GaAs with a thickness of 0.95 µm and a doping concentration of 1 × 10¹⁵ cm⁻³ by PBE phonon scattering with HSE06-matched bands in an energy-diffusion equation => electron drift velocity vd at breakdown 0.512 10⁷ cm/s
Pr3Pd6Ga2 [Immm] by r2SCAN (remark: 4f levels left out) => calculated band gap 0.00 eV
Mn3Fe6Ga3Ge2 [Pmmm] by r2SCAN => formation energy from the elements -0.12 eV per atom
hexagonal gadolinium oxide by r2SCAN => mass per unit volume 8.48 g/cm^3, energy relative to the most stable decomposition products 30 meV atom⁻¹, cohesive energy per atom 7.00 eV per atom; vs experiment: Gd2O3 (Ia-3): density 7630 kg/m³, or 7.63 g/cm³
spinel Y2CdS4 by r²SCAN+rVV10 => net magnetization 0.00 μB per atom
CaMgSn2O6 [R3] by r²SCAN+rVV10 => volume 11.9 Å³/atom
NaScO2 [Fd-3m] by evGW0 => calculated band gap 6.89 eV
Mg2(O₂C–C≡C–CO₂)₂(dabco) by PBE-D4 => binding energy of CF4 19.5 kJ mol⁻¹, binding energy of NF3 16.5 kJ mol⁻¹, maximum inscribed sphere diameter 6.91 Å, maximum diameter of a sphere that can diffuse through 5.7 Å
Si: the Si(001) surface with 2 Ge and 3 H added, structure 4c7435 by PBEsol => E − E_start 0.22 eV
Ba2Pd2Pb [C2/c], (11-1) surface by r2SCAN => surface formation energy 0.58 J/m2
TlHf2ZrS6 (0001) [P-62m] by r2SCAN => surface formation energy 0.02 J/m2
orthorhombic barium hydride by the study of doping limits (r²SCAN, against HSE06's band edges) => p-type doping limit above the VBM 2.24 eV, CBM energy minus n-type Fermi-level pinning energy -0.27 eV, higher of the two doping limits, each measured into the gap from its band edge 2.24 eV